Calculated properties

the gas-phase dissociative electron attachment e⁻ + MoO2S → MoO2 + S⁻; B2GP-PLYP-D3(BJ)//ωB97X-D3(BJ) (remark: not checked against measurements); 0 K thermochemical limit for the reaction 2.47 eV
amorphous SiO$_2$ surface bearing 4.1 OH groups per nm², reaction O-H* + Hf(NMe2)4 → O-Hf(NMe2)3* + HNMe2 (Hf(NMe2)4 = tetrakis(dimethylamido)hafnium) at a full inhibitor layer of trimethoxy(phenyl)silane (bound by SiPh(OMe)3 + H* → SiC8H11O2* + CH4O; 2.1 per nm²), slab cell with a surface area of 1.45 nm²; r2SCAN+rVV10 (remark: not checked against measurements; one patch of a glass that a learned potential made; the slab has a lower form; the top may be a constrained point on the way into the layer); E$_{TS}$ − E(separated reactants) -0.32 eV; reaction barrier from the adsorbed state 0.55 eV
Ti substituting for Si at the coincidence interface of C54 TiSi2(001) with Ti-terminated TiN(111), most stable site, one antisite atom per 1.38 nm², matched at 7:19 surface cells, rotated by 4.2°, TiN strained by -3.1% and -3.6%, with a the shortest axis and c the longest; DFT (r2SCAN) (remark: an idealized interface, with no sites tried inside the TiN; a lower, rearranged form isn't counted; may not be fully relaxed; the host has moments that may be an artifact; the interface was relaxed in a higher electronic state); minimum Ti-Si distance from the antisite atom 2.57 angstrom; nearest-neighbour Ti-Ti distance of the antisite atom 2.69 angstrom; Bader charge on the Ti antisite atom 0.89 e; μ$_{Hirshfeld}$ of the Ti antisite 0.00 Bohr magnetons; Voronoi-partitioned volume per atom for the Ti antisite atom 15.1 Å^3
Si-rich hydrogenated amorphous silicon nitride (a-SiN:H, 13 at.% H, Si$_{52}$N$_{56}$H$_{16}$ supercell), reaction Si-Si + HF → Si-F + H-Si of one molecule with one Si-Si bond, at one representative 2.34 Å bond, attacked Si coordinated to 3 N and 1 Si, leaving Si coordinated to 3 N and 1 Si at 94°, 101° and 129° to that bond; r2SCAN+rVV10 (remark: this method missed its lab check on reaction energies; the glass is a bond-switching model; other bonds change too); ΔG$_r$ (T = 25 °C, p$_i$ = 1 bar for every gas) -0.05 eV; ΔG$_r$ (T = 400 °C, p$_i$ = 1 bar for every gas) 0.57 eV; ΔG$_r$ (T = 900 °C, p$_i$ = 1 bar for every gas) 1.39 eV
bare TiN(100) vs. a-SiO$_2$, σ(OH) = 4.1 nm⁻², initial uptake of (cyclopentadienyl)indium after the inhibitor (dimethylamino)trimethylsilane (100 Pa; a full layer wherever it stays), at 10 Pa precursor; transition-state theory on r2SCAN+rVV10 (no better than guessing on published processes) (remark: this method missed its lab check on sticking probabilities; first steps on ideal surfaces, not a film's selectivity; one patch of a glass that a learned potential made; the limits are for a further step that takes 1 s or no time; the reference surface relaxed to a lower form; the slab has a lower form; this approach missed its lab check on selectivity; uptake on SiO2 may be too high; uptake on TiN(100) may be too low); lower bound on log10 of the TiN(100):SiO$_2$ uptake-rate ratio at 150 °C 13.9; lower bound on log10 of the TiN(100):SiO$_2$ uptake-rate ratio at 250 °C 8.8; upper limit of lg(R_TiN(100)/R_SiO$_2$) at T = 150 °C 15.6; upper limit of lg(R_TiN(100)/R_SiO$_2$) at T = 250 °C 12.7
2H-aluminum nitride, $\mathrm{C_{N}}$-$\mathrm{Va_{N}}$ associate, charge -1, spin 1/2, about Cs symmetry, nucleus: Al with 4 N at 1.87 to 1.89 Å, 5.95 Å from the atom with the most spin; r2SCAN on HSE06 geometries (remark: the isotropic part lacks core polarization); ²⁷Al isotropic hyperfine coupling constant 22.1 MHz; ²⁷Al anisotropic hyperfine constant b (A∥ = a + 2b) 1.81 MHz
isolated C⁰–Sc⁰ atom pair, lowest-energy electronic solution found, classical scattering integral over the repulsive part of the pair potential, C impact on Sc at rest, energy as E$_{lab}$; scalar-relativistic r2SCAN (remark: not checked against measurements); nuclear stopping cross-section ε$_n$ at an incident energy of 127 eV 80.7 eV Å²; nuclear stopping cross-section ε$_n$ at an incident energy of 380 eV 140 eV Å²; nuclear stopping cross-section ε$_n$ at an incident energy of 1267 eV 198 eV Å²; nuclear stopping cross-section ε$_n$ at an incident energy of 3802 eV 233 eV Å²
substitutional N on the Te site in freestanding GaTe monolayer; dielectric-dependent range-separated hybrid r2SCAN (remark: such values missed their lab check); trap level E$_t$ − E$_v$ (0/-) 1.17 eV; trap depth E$_c$ − E$_t$ (0/-) 1.67 eV; ε(0/-1) − E$_{vac}$ -4.92 eV
cubic indium oxide, $\mathrm{Mo_{In}}$ defect, In site with C2 symmetry, charge state +3, free-carrier scattering neglected, defect concentration 1 × 10²⁰ cm⁻³, at 300 K, within the RTA; HSE06 (partly with r2SCAN force constants) + T-matrix and Boltzmann transport (remark: the same calculation in r2SCAN missed its lab check on dopants that give free carriers; the defect's scattering is probably a little low); phonon frequency at 50% thermal conductivity accumulation 1.2 THz; phonon mean free path Λ corresponding to a normalized cumulative thermal conductivity of 50% 160 nm
wurtzite gallium nitride (P6$_3$mc, hexagonal), $\mathrm{Va_{Ga}}$ defect, charge 0, spin 3/2, about C3v symmetry, nucleus: Ga with 4 N at 1.91 to 1.97 Å, 1.91 Å from the atom with the most spin, mean of 3 alike; hybrid DFT (HSE06); e²qQ/h for ⁶⁹Ga 10.2 MHz; η$_{EFG}$ 0.56; Voronoi atomic spin population ρ -0.005 electrons; net s-electron spin within the atom's projector augmented-wave sphere -0.005 electrons; net p-electron spin within the atom's projector augmented-wave sphere -0.008 electrons; atomic d spin population ρ$_d$ (PAW sphere) 0.007 electrons
F-doped SnO$_2$ (P42/mnm, 1.04% of O sites substituted, 5.7×10²⁰ cm⁻³), neutral dopants in a periodic supercell, undoped r2SCAN lattice parameters, without SOC; LAK on r2SCAN geometries (remark: not checked against measurements); calculated undoped host band gap 2.185 eV
AlH$_3$ adsorbate on Cu(111); RPBE//rev-vdW-DF2 (remark: the same calculation in rev-vdW-DF2 missed its lab check; some starts fell apart, so it may be short-lived); E$_{ads}$ (negative if bound) -1.20 eV; formation energy relative to Al(s) and H$_2$(g) 0.10 eV